Calculated properties

- strontium iridium rhodium nitride (Sr₂IrRhN₂) in No. 47: DFT-PBEsol K0 114 GPa
- rubidium gold bromide (Rb₂AuBr) in No. 166: GAM K0 12 GPa
- HfPdGe in P63mc: PET-MAD-S 1.6 (machine-learned potential) K0 147 GPa
- Pt-Sn compound Pt₅Sn₂ in No. 123: DFT-PBEsol K0 199 GPa